gas-phase reaction Zn(C2H5)2 + HCOOH → Zn(C2H5)(HCOO) + C2H6 / transition-state theory with Eckart tunneling on CCSD(T)//ωB97X-D3(BJ) (remark: the same calculation in ωB97M-V missed its lab check on rates; its basis overbinds saddles with such heavy atoms, so the barrier is probably too low) / log₁₀[k∞(100 °C)/(cm³ molec⁻¹ s⁻¹)]: -14.9 / log₁₀[k∞(200 °C)/(cm³ molec⁻¹ s⁻¹)]: -14.9 / log₁₀[k∞(300 °C)/(cm³ molec⁻¹ s⁻¹)]: -14.9 / log₁₀[k∞(400 °C)/(cm³ molec⁻¹ s⁻¹)]: -14.8
insertion reaction TiCl4 + SiCl2 → Ti(SiCl3)Cl3 in the gas phase / transition-state theory with Eckart tunneling on CCSD(T)//ωB97X-D3(BJ) (remark: the same calculation in ωB97M-V missed its lab check on rates; a lower saddle may exist; overstated, as the saddle lies below the reactants; may be far slower at low pressure; its basis overbinds saddles with such heavy atoms, so the barrier is probably too low) / log₁₀[k∞(100 °C)/(cm³ molec⁻¹ s⁻¹)]: -13.4 / log₁₀[k∞(200 °C)/(cm³ molec⁻¹ s⁻¹)]: -13.6 / log₁₀[k∞(300 °C)/(cm³ molec⁻¹ s⁻¹)]: -13.7 / log₁₀[k∞(400 °C)/(cm³ molec⁻¹ s⁻¹)]: -13.7
oxidative addition reaction Pt(CH3)2 + SiH2Cl2 → Pt(SiH2Cl)(CH3)2Cl in the gas phase / transition-state theory with Eckart tunneling on CCSD(T)//ωB97X-D3(BJ) (remark: the same calculation in ωB97M-V missed its lab check on rates; overstated, as the saddle lies below the reactants; may be far slower at low pressure; its basis overbinds saddles with such heavy atoms, so the barrier is probably too low) / log₁₀[k∞(100 °C)/(cm³ molec⁻¹ s⁻¹)]: -9.6 / log₁₀[k∞(200 °C)/(cm³ molec⁻¹ s⁻¹)]: -9.8 / log₁₀[k∞(300 °C)/(cm³ molec⁻¹ s⁻¹)]: -10.4 / log₁₀[k∞(400 °C)/(cm³ molec⁻¹ s⁻¹)]: -11.0
gas-phase abstraction Rh(acac)3 + H → Rh(CH3C(O)CHC(CH2)O)(acac)2 + H2, acac: acetylacetonate / transition-state theory with Eckart tunneling on PW6B95-D3(BJ)//ωB97X-D3(BJ) (remark: not checked against measurements) / log₁₀[k∞(100 °C)/(cm³ molec⁻¹ s⁻¹)]: -12.8 / log₁₀[k∞(200 °C)/(cm³ molec⁻¹ s⁻¹)]: -12.3 / log₁₀[k∞(300 °C)/(cm³ molec⁻¹ s⁻¹)]: -11.9 / log₁₀[k∞(400 °C)/(cm³ molec⁻¹ s⁻¹)]: -11.6
the gas-phase protolysis SiHCl3 + CH3CH(CH3)OH → SiCl3OCH(CH3)2 + H2 / transition-state theory with Eckart tunneling on r²SCAN-D4//ωB97X-D3(BJ) (remark: the same calculation in ωB97M-V missed its lab check on rates) / log₁₀[k∞(100 °C)/(cm³ molec⁻¹ s⁻¹)]: -28.3 / log₁₀[k∞(200 °C)/(cm³ molec⁻¹ s⁻¹)]: -25.7 / log₁₀[k∞(300 °C)/(cm³ molec⁻¹ s⁻¹)]: -24.0 / log₁₀[k∞(400 °C)/(cm³ molec⁻¹ s⁻¹)]: -22.7
gas-phase reaction Ru(dmpd)2 + Si(OH)4 → Ru(OSi(OH)3)(dmpd) + Hdmpd, second reactant: a molecular model of a silanol, in a model with no Si-H; surface modeled: silica; Hdmpd: 2,4-dimethyl-1,3-pentadiene, dmpd: 2,4-dimethylpentadienyl / transition-state theory with Eckart tunneling on PW6B95-D3(BJ)//ωB97X-D3(BJ) (remark: not checked against measurements; part of the path wasn't followed, so the barrier may be higher) / log₁₀[k∞(100 °C)/(cm³ molec⁻¹ s⁻¹)]: -23.7 / log₁₀[k∞(200 °C)/(cm³ molec⁻¹ s⁻¹)]: -22.0 / log₁₀[k∞(300 °C)/(cm³ molec⁻¹ s⁻¹)]: -20.9 / log₁₀[k∞(400 °C)/(cm³ molec⁻¹ s⁻¹)]: -20.1
the gas-phase ligand exchange WCl6 + AlH3 → WHCl5 + AlH2Cl / transition-state theory with Eckart tunneling on PW6B95-D3(BJ)//ωB97X-D3(BJ) (remark: not checked against measurements; part of the path wasn't followed, so the barrier may be higher) / log₁₀[k∞(100 °C)/(cm³ molec⁻¹ s⁻¹)]: -13.9 / log₁₀[k∞(200 °C)/(cm³ molec⁻¹ s⁻¹)]: -13.5 / log₁₀[k∞(300 °C)/(cm³ molec⁻¹ s⁻¹)]: -13.3 / log₁₀[k∞(400 °C)/(cm³ molec⁻¹ s⁻¹)]: -13.1
the gas-phase addition Nb((CH3)3CN)(N(CH3)2)3 + NH3 → Nb((CH3)3CNH)(N(CH3)2)3(NH2) / transition-state theory with Eckart tunneling on PW6B95-D3(BJ)//ωB97X-D3(BJ) (remark: not checked against measurements; may be far slower at low pressure) / log₁₀[k∞(100 °C)/(cm³ molec⁻¹ s⁻¹)]: -24.5 / log₁₀[k∞(200 °C)/(cm³ molec⁻¹ s⁻¹)]: -22.3 / log₁₀[k∞(300 °C)/(cm³ molec⁻¹ s⁻¹)]: -20.7 / log₁₀[k∞(400 °C)/(cm³ molec⁻¹ s⁻¹)]: -19.6
the gas-phase silylation NbF5 + SiH2Cl2 → Nb(SiHCl2)F4 + HF / transition-state theory with Eckart tunneling on CCSD(T)//ωB97X-D3(BJ) (remark: not checked against measurements; its basis overbinds saddles with such heavy atoms, so the barrier is probably too low) / log₁₀[k∞(100 °C)/(cm³ molec⁻¹ s⁻¹)]: -38.8 / log₁₀[k∞(200 °C)/(cm³ molec⁻¹ s⁻¹)]: -33.7 / log₁₀[k∞(300 °C)/(cm³ molec⁻¹ s⁻¹)]: -30.3 / log₁₀[k∞(400 °C)/(cm³ molec⁻¹ s⁻¹)]: -27.8
gas-phase reaction HfCl4 + SiH(OSiH3)3 → HfHCl3 + SiCl(OSiH3)3, second reactant: a molecular model of a hydride; surface modeled: silica / transition-state theory with Eckart tunneling on r²SCAN-D4//ωB97X-D3(BJ) (remark: not checked against measurements; another of the model's groups binds in the highest saddle, which may lie too low) / log₁₀[k∞(100 °C)/(cm³ molec⁻¹ s⁻¹)]: -25.4 / log₁₀[k∞(200 °C)/(cm³ molec⁻¹ s⁻¹)]: -23.4 / log₁₀[k∞(300 °C)/(cm³ molec⁻¹ s⁻¹)]: -22.1 / log₁₀[k∞(400 °C)/(cm³ molec⁻¹ s⁻¹)]: -21.1
oxidative addition reaction RhCl(CO) + SiH2Cl2 → Rh(SiH2Cl)Cl2(CO) in the gas phase / transition-state theory with Eckart tunneling on r²SCAN-D4//ωB97X-D3(BJ) (remark: the same calculation in ωB97M-V missed its lab check on rates; a lower saddle may exist; needs a change of spin, so may be far slower; overstated, as the saddle lies below the reactants; may be far slower at low pressure) / decadic logarithm of the infinite-pressure rate coefficient in cm³ s⁻¹ molecule⁻¹ for the singlet route at 100 °C: -10.2 / decadic logarithm of the infinite-pressure rate coefficient in cm³ s⁻¹ molecule⁻¹ for the singlet route at 200 °C: -11.0 / decadic logarithm of the infinite-pressure rate coefficient in cm³ s⁻¹ molecule⁻¹ for the singlet route at 300 °C: -11.6 / decadic logarithm of the infinite-pressure rate coefficient in cm³ s⁻¹ molecule⁻¹ for the singlet route at 400 °C: -12.0
gas-phase reaction Ti(N(CH3)2)4 + SiH(NH2)3 → TiH(N(CH3)2)3 + Si(NH2)3(N(CH3)2), second reactant: a molecular model of a hydride on nitride; surface modeled: silicon nitride / transition-state theory with Eckart tunneling on PBE0-D3(BJ)//ωB97X-D3(BJ) (remark: not checked against measurements) / log₁₀[k∞(100 °C)/(cm³ molec⁻¹ s⁻¹)]: -24.3 / log₁₀[k∞(200 °C)/(cm³ molec⁻¹ s⁻¹)]: -22.6 / log₁₀[k∞(300 °C)/(cm³ molec⁻¹ s⁻¹)]: -21.5 / log₁₀[k∞(400 °C)/(cm³ molec⁻¹ s⁻¹)]: -20.6
oxidative addition reaction IrCl3 + H2 → IrH2Cl3 in the gas phase / transition-state theory with Eckart tunneling on PBE0-D3(BJ)//ωB97X-D3(BJ) (remark: the same calculation in ωB97M-V missed its lab check on rates; a lower saddle may exist; needs a change of spin, so may be far slower; overstated, as the saddle lies below the reactants; may be far slower at low pressure; strong spin-orbit coupling is left out) / triplet-channel log₁₀[k∞(100 °C)/(cm³ molecule⁻¹ s⁻¹)]: -8.9 / triplet-channel log₁₀[k∞(200 °C)/(cm³ molecule⁻¹ s⁻¹)]: -9.1 / triplet-channel log₁₀[k∞(300 °C)/(cm³ molecule⁻¹ s⁻¹)]: -9.4 / triplet-channel log₁₀[k∞(400 °C)/(cm³ molecule⁻¹ s⁻¹)]: -9.6
gas-phase reaction GeCl4 + N2H4 → GeCl3NHNH2 + HCl / transition-state theory with Eckart tunneling on PW6B95-D3(BJ)//ωB97X-D3(BJ) (remark: the same calculation in ωB97M-V missed its lab check on rates) / log₁₀[k∞(100 °C)/(cm³ molec⁻¹ s⁻¹)]: -21.8 / log₁₀[k∞(200 °C)/(cm³ molec⁻¹ s⁻¹)]: -20.2 / log₁₀[k∞(300 °C)/(cm³ molec⁻¹ s⁻¹)]: -19.1 / log₁₀[k∞(400 °C)/(cm³ molec⁻¹ s⁻¹)]: -18.3
gas-phase silylation Ru(acac)2(CO)2 + SiH4 → Ru(SiH3)(acac)(CO)2 + Hacac, Hacac: acetylacetone (enol), acac: acetylacetonate / transition-state theory with Eckart tunneling on r²SCAN-D4//ωB97X-D3(BJ) (remark: not checked against measurements; part of the path wasn't followed, so the barrier may be higher) / log₁₀[k∞(100 °C)/(cm³ molec⁻¹ s⁻¹)]: -25.2 / log₁₀[k∞(200 °C)/(cm³ molec⁻¹ s⁻¹)]: -22.7 / log₁₀[k∞(300 °C)/(cm³ molec⁻¹ s⁻¹)]: -21.0 / log₁₀[k∞(400 °C)/(cm³ molec⁻¹ s⁻¹)]: -19.8
gas-phase reaction SiBr4 + HCOOH → SiBr3OCHO + HBr / transition-state theory with Eckart tunneling on ωB97M-V//ωB97X-D3(BJ) (remark: this method missed its lab check on rates; part of the path wasn't followed, so the barrier may be higher) / log₁₀[k∞(100 °C)/(cm³ molec⁻¹ s⁻¹)]: -25.4 / log₁₀[k∞(200 °C)/(cm³ molec⁻¹ s⁻¹)]: -23.1 / log₁₀[k∞(300 °C)/(cm³ molec⁻¹ s⁻¹)]: -21.6 / log₁₀[k∞(400 °C)/(cm³ molec⁻¹ s⁻¹)]: -20.5
the gas-phase reaction Si(CH3)2(N(CH3)2)2 + B(OH)(OSiH3)2 → Si(CH3)2(N(CH3)2)(OB(OSiH3)2) + HN(CH3)2, second reactant: a molecular model of boron's hydroxyl; surface modeled: silica / transition-state theory with Eckart tunneling on ωB97M-V//ωB97X-D3(BJ) (remark: not checked against measurements; part of the path wasn't followed, so the barrier may be higher) / log₁₀[k∞(100 °C)/(cm³ molec⁻¹ s⁻¹)]: -22.6 / log₁₀[k∞(200 °C)/(cm³ molec⁻¹ s⁻¹)]: -21.3 / log₁₀[k∞(300 °C)/(cm³ molec⁻¹ s⁻¹)]: -20.5 / log₁₀[k∞(400 °C)/(cm³ molec⁻¹ s⁻¹)]: -19.9
insertion reaction Si(CH3)4 + SiH2 → CH3SiH2Si(CH3)2CH3 in the gas phase / transition-state theory with Eckart tunneling on ωB97M-V//ωB97X-D3(BJ) (remark: this method missed its lab check on rates; may be far slower at low pressure) / log₁₀[k∞(100 °C)/(cm³ molec⁻¹ s⁻¹)]: -20.5 / log₁₀[k∞(200 °C)/(cm³ molec⁻¹ s⁻¹)]: -19.1 / log₁₀[k∞(300 °C)/(cm³ molec⁻¹ s⁻¹)]: -18.1 / log₁₀[k∞(400 °C)/(cm³ molec⁻¹ s⁻¹)]: -17.4
gas-phase oxygen transfer Ir(acac)(CO)2 + N2O → IrO(acac)(CO)2 + N2, acac: acetylacetonate / transition-state theory with Eckart tunneling on PW6B95-D3(BJ)//ωB97X-D3(BJ) (remark: the same calculation in ωB97M-V missed its lab check on rates) / log₁₀[k∞(100 °C)/(cm³ molec⁻¹ s⁻¹)]: -38.3 / log₁₀[k∞(200 °C)/(cm³ molec⁻¹ s⁻¹)]: -32.9 / log₁₀[k∞(300 °C)/(cm³ molec⁻¹ s⁻¹)]: -29.4 / log₁₀[k∞(400 °C)/(cm³ molec⁻¹ s⁻¹)]: -26.9
gas-phase reaction MoO2Br2 + cyclo[CH2SiH2CH2SiH2] → MoO2(CH2SiH2CH2SiH2Br)Br, second reactant: a molecular model of a carbosilane ring of two Si; surface modeled: a low-k organosilicate / transition-state theory with Eckart tunneling on ωB97M-V//ωB97X-D3(BJ) (remark: not checked against measurements) / log₁₀[k∞(100 °C)/(cm³ molec⁻¹ s⁻¹)]: -32.5 / log₁₀[k∞(200 °C)/(cm³ molec⁻¹ s⁻¹)]: -28.9 / log₁₀[k∞(300 °C)/(cm³ molec⁻¹ s⁻¹)]: -26.5 / log₁₀[k∞(400 °C)/(cm³ molec⁻¹ s⁻¹)]: -24.8
gas-phase ligand-exchange reaction TiF4 + Al(CH3)3 → Ti(CH3)F3 + Al(CH3)2F / transition-state theory with Eckart tunneling on PW6B95-D3(BJ)//ωB97X-D3(BJ) (remark: not checked against measurements; overstated, as the saddle lies below the reactants) / log₁₀[k∞(100 °C)/(cm³ molec⁻¹ s⁻¹)]: -9.5 / log₁₀[k∞(200 °C)/(cm³ molec⁻¹ s⁻¹)]: -9.6 / log₁₀[k∞(300 °C)/(cm³ molec⁻¹ s⁻¹)]: -10.1 / log₁₀[k∞(400 °C)/(cm³ molec⁻¹ s⁻¹)]: -10.5
gas-phase addition of HCl to MoO2F2 to form MoO(OH)ClF2 / transition-state theory with Eckart tunneling on ωB97M-V//ωB97X-D3(BJ) (remark: not checked against measurements; part of the path wasn't followed, so the barrier may be higher; may be far slower at low pressure) / log₁₀[k∞(100 °C)/(cm³ molec⁻¹ s⁻¹)]: -21.1 / log₁₀[k∞(200 °C)/(cm³ molec⁻¹ s⁻¹)]: -19.5 / log₁₀[k∞(300 °C)/(cm³ molec⁻¹ s⁻¹)]: -18.4 / log₁₀[k∞(400 °C)/(cm³ molec⁻¹ s⁻¹)]: -17.6
the gas-phase protolysis WO2Cl2 + CH3OH → WO2(CH3O)Cl + HCl / transition-state theory with Eckart tunneling on PBE0-D3(BJ)//ωB97X-D3(BJ) (remark: the same calculation in ωB97M-V missed its lab check on rates) / log₁₀[k∞(100 °C)/(cm³ molec⁻¹ s⁻¹)]: -16.9 / log₁₀[k∞(200 °C)/(cm³ molec⁻¹ s⁻¹)]: -16.3 / log₁₀[k∞(300 °C)/(cm³ molec⁻¹ s⁻¹)]: -15.9 / log₁₀[k∞(400 °C)/(cm³ molec⁻¹ s⁻¹)]: -15.6
gas-phase reaction MoO2Br2 + Si(OCH3)(OSiH3)3 → MoO(OSi(OSiH3)3)(CH3O)Br2, second reactant: a molecular model of a methoxy group; surface modeled: silica / transition-state theory with Eckart tunneling on ωB97M-V//ωB97X-D3(BJ) (remark: not checked against measurements; part of the path wasn't followed, so the barrier may be higher) / log₁₀[k∞(100 °C)/(cm³ molec⁻¹ s⁻¹)]: -24.1 / log₁₀[k∞(200 °C)/(cm³ molec⁻¹ s⁻¹)]: -22.7 / log₁₀[k∞(300 °C)/(cm³ molec⁻¹ s⁻¹)]: -21.8 / log₁₀[k∞(400 °C)/(cm³ molec⁻¹ s⁻¹)]: -21.2
silyl-transfer reaction Nb(CH3O)5 + Si2H6 → Nb(CH3O)4(SiH3) + SiH3OCH3 in the gas phase / transition-state theory with Eckart tunneling on PBE0-D3(BJ)//ωB97X-D3(BJ) (remark: not checked against measurements) / log₁₀[k∞(100 °C)/(cm³ molec⁻¹ s⁻¹)]: -26.6 / log₁₀[k∞(200 °C)/(cm³ molec⁻¹ s⁻¹)]: -24.3 / log₁₀[k∞(300 °C)/(cm³ molec⁻¹ s⁻¹)]: -22.8 / log₁₀[k∞(400 °C)/(cm³ molec⁻¹ s⁻¹)]: -21.7
gas-phase ligand exchange Cu(P(CH3)3)(acac) + AlH3 → CuH(P(CH3)3) + AlH2(acac), acac: acetylacetonate / transition-state theory with Eckart tunneling on PBE0-D3(BJ)//ωB97X-D3(BJ) (remark: not checked against measurements; in ωB97M-V at 300 °C it's limited by collisions, so only an upper bound; overstated, as the saddle lies below the reactants) / log₁₀[k∞(100 °C)/(cm³ molec⁻¹ s⁻¹)]: -9.4 / log₁₀[k∞(200 °C)/(cm³ molec⁻¹ s⁻¹)]: -9.3 / log₁₀[k∞(300 °C)/(cm³ molec⁻¹ s⁻¹)]: -9.3 / log₁₀[k∞(400 °C)/(cm³ molec⁻¹ s⁻¹)]: -9.2
gas-phase ligand-exchange reaction HfCl4 + SiH(CH3)3 → HfHCl3 + SiCl(CH3)3 / transition-state theory with Eckart tunneling on ωB97M-V//ωB97X-D3(BJ) (remark: not checked against measurements) / log₁₀[k∞(100 °C)/(cm³ molec⁻¹ s⁻¹)]: -27.8 / log₁₀[k∞(200 °C)/(cm³ molec⁻¹ s⁻¹)]: -25.1 / log₁₀[k∞(300 °C)/(cm³ molec⁻¹ s⁻¹)]: -23.2 / log₁₀[k∞(400 °C)/(cm³ molec⁻¹ s⁻¹)]: -21.9
vapor-phase oxidative addition reaction between Rh(acac)(CO) and SiH2Cl2 yielding Rh(SiH2Cl)(acac)Cl(CO), acac: acetylacetonate / transition-state theory with Eckart tunneling on PW6B95-D3(BJ)//ωB97X-D3(BJ) (remark: the same calculation in ωB97M-V missed its lab check on rates; in ωB97M-V at 300 °C it's limited by collisions, so only an upper bound; overstated, as the saddle lies below the reactants; may be far slower at low pressure) / log₁₀[k∞(100 °C)/(cm³ molec⁻¹ s⁻¹)]: -9.6 / log₁₀[k∞(200 °C)/(cm³ molec⁻¹ s⁻¹)]: -9.5 / log₁₀[k∞(300 °C)/(cm³ molec⁻¹ s⁻¹)]: -9.5 / log₁₀[k∞(400 °C)/(cm³ molec⁻¹ s⁻¹)]: -9.6
formation of RuH(NH2)(tmm)(CO)2 from Ru(tmm)(CO)2 and NH3 via gas-phase oxidative addition, tmm: trimethylenemethane / transition-state theory with Eckart tunneling on r²SCAN-D4//ωB97X-D3(BJ) (remark: the same calculation in ωB97M-V missed its lab check on rates; may be far slower at low pressure; the pair may be trapped as a complex) / log₁₀[k∞(100 °C)/(cm³ molec⁻¹ s⁻¹)]: -24.5 / log₁₀[k∞(200 °C)/(cm³ molec⁻¹ s⁻¹)]: -22.2 / log₁₀[k∞(300 °C)/(cm³ molec⁻¹ s⁻¹)]: -20.6 / log₁₀[k∞(400 °C)/(cm³ molec⁻¹ s⁻¹)]: -19.5
oxidative addition reaction IrCl(CO)2 + H2 → IrH2Cl(CO)2 in the gas phase / transition-state theory with Eckart tunneling on CCSD(T)//ωB97X-D3(BJ) (remark: the same calculation in ωB97M-V missed its lab check on rates; overstated, as the saddle lies below the reactants; may be far slower at low pressure; its basis overbinds saddles with such heavy atoms, so the barrier is probably too low) / log₁₀[k∞(100 °C)/(cm³ molec⁻¹ s⁻¹)]: -9.4 / log₁₀[k∞(200 °C)/(cm³ molec⁻¹ s⁻¹)]: -9.8 / log₁₀[k∞(300 °C)/(cm³ molec⁻¹ s⁻¹)]: -10.1 / log₁₀[k∞(400 °C)/(cm³ molec⁻¹ s⁻¹)]: -10.3
the gas-phase abstraction SiHCl3 + O → SiCl3 + OH / transition-state theory with Eckart tunneling on PW6B95-D3(BJ)//ωB97X-D3(BJ) / log₁₀[k∞(100 °C)/(cm³ molec⁻¹ s⁻¹)]: -11.0 / log₁₀[k∞(200 °C)/(cm³ molec⁻¹ s⁻¹)]: -11.0 / log₁₀[k∞(300 °C)/(cm³ molec⁻¹ s⁻¹)]: -11.0 / log₁₀[k∞(400 °C)/(cm³ molec⁻¹ s⁻¹)]: -11.0
gas-phase reaction SiH3N(CH3)2 + HCOOH → SiH3OCHO + HN(CH3)2 / transition-state theory with Eckart tunneling on PBE0-D3(BJ)//ωB97X-D3(BJ) (remark: the same calculation in ωB97M-V missed its lab check on rates; overstated, as the saddle lies below the reactants) / log₁₀[k∞(100 °C)/(cm³ molec⁻¹ s⁻¹)]: -10.8 / log₁₀[k∞(200 °C)/(cm³ molec⁻¹ s⁻¹)]: -11.7 / log₁₀[k∞(300 °C)/(cm³ molec⁻¹ s⁻¹)]: -12.2 / log₁₀[k∞(400 °C)/(cm³ molec⁻¹ s⁻¹)]: -12.6